DFT results

| Formula | Space group | Case | Theory | Remark | Result |
|---|---|---|---|---|---|
| Re | P63/mmc | Os on Re's site at the I2 stacking fault on (0001) | PBEsol on r2SCAN geometries | not checked against measurements | E_seg at the site nearest the fault plane, negative for binding 0.179 eV; minimum segregation energy among sites near the fault, negative if attractive -0.005 eV |
| cubic NiAl | Pm-3m, No. 221 | V substituting for Al at the (112) antiphase boundary, R = 1/2[11-1] | PBEsol on r2SCAN geometries | not checked against measurements; the guest's magnetic state differs between sites; this method finds another magnetic state | E_seg at the site nearest the fault plane, negative for binding -0.288 eV |
| Rh | Fm-3m | Al on Rh's site at the top of the slip by 1/6[11-2] on (111) | PBEsol on r2SCAN geometries | not checked against measurements | segregation energy on the site near the fault that is lowest in r2SCAN but not in this method, negative if bound -0.062 eV |
| cubic Pt | Fm-3m, No. 225 | lanthanum on the platinum sublattice at the γus configuration for (111) slip by 1/6[11-2] | RPBE on r2SCAN geometries | not checked against measurements | E_seg at the site nearest the fault plane, negative for binding -0.454 eV |
| cubic Nb | Im-3m, No. 229 | N interstitial at the (112) CTB, with an in-plane translation away from the ideal structure | RPBE on r2SCAN geometries | not checked against measurements; may be too low, as whole planes slid; may not be converged with the cell's size | segregation energy at the lowest-energy site in the fault (negative = bound) 0.089 eV |
| hexagonal Ti | P6₃/mmc, No. 194 | Ti vacancy at the unstable stacking fault for 1/3[-12-10](10-10) slip | r²SCAN | not checked against measurements; the defect leaves one of the sites that were tried; this method probably overstates the magnetism | E_seg at the site nearest the fault plane, negative for binding -0.737 eV |
| cubic Au | Fm-3m, No. 225 | In solute atom at an Au lattice site, coherent TB on (111), | r2SCAN (VASP) | not checked against measurements | E_seg at the site nearest the fault plane, negative for binding -0.038 eV |
| cubic Ir | Fm-3m, No. 225 | aluminum on the iridium sublattice at the γus configuration for (111) slip by 1/6[11-2] | PBEsol on r2SCAN geometries | not checked against measurements | segregation energy on the site near the fault that is lowest in r2SCAN but not in this method, negative if bound -0.084 eV |
| Al3Sc | Pm-3m | Cu on Al's site at the coherent twin boundary on (111), a mirror twin | PBEsol on rescaled r2SCAN geometries (VASP) | not checked against measurements | E_seg at the site nearest the fault plane, negative for binding -0.107 eV |
| hexagonal SiC | P6₃mc, No. 186 | interstitial sodium atom at a (0001) single Shockley fault (1SSF) with (4,2) stacking, 6H polytype, Zhdanov symbol read towards the Si-terminated face, charge state q = +1 | PBEsol on r2SCAN geometries | not checked against measurements | E_seg to the most favorable site near the polar fault's center, referenced to the side where the guest is lower in energy (negative = binding) 0.043 eV |
| tetragonal MoSi₂ | I4/mmm, No. 139 | substitutional Si on the Mo site at a stacking fault on the (110) plane, R = 1/4[1-11] | r²SCAN | not checked against measurements; a lower structure may be missing | E_seg at the site nearest the fault plane, negative for binding -0.552 eV |
| Rh substituting for one Si atom in the outermost atomic layer of Si-terminated IrSi(011) | - | shortest axis b, longest axis c | BEEF-vdW on rescaled rev-vdW-DF2 geometries | the same calculation in rev-vdW-DF2 missed its lab check on pure metals; reference state: a whole plane shifted sideways, so it may depend on the slab's size | segregation energy E_seg with respect to the same type of site at a depth of 4.5 Å (negative if this site is favoured) -1.03 eV |
| cubic BAs | F-43m, No. 216 | O solute atom at an As lattice site, coherent TB on (111),, rotational twin, charge state +1 | r2SCAN (VASP) | not checked against measurements; uncertain by about 0.005 eV from the potential step across the fault | dopant segregation energy at the site closest to the fault plane, taken from the side of the polar fault with the lower dopant energy, negative values meaning segregation is favored -0.005 eV |
| cubic Ta | Im-3m, No. 229 | cobalt on the tantalum sublattice at the γus configuration for (110) slip by 1/2[1-11] | RPBE on r2SCAN geometries | not checked against measurements; this method finds another magnetic state | E_seg at the site nearest the fault plane, negative for binding -0.030 eV |
| cubic BP | F-43m, No. 216 | Na interstitial at the (111) CTB, rotational twin, charge state +1 | HSE06 on r2SCAN geometries (VASP) | not checked against measurements; uncertain by about 0.005 eV from the potential step across the fault | minimum segregation energy over sites in the planar fault, for the side of the polar fault on which the defect has the lower energy, negative if bound to the fault -0.981 eV |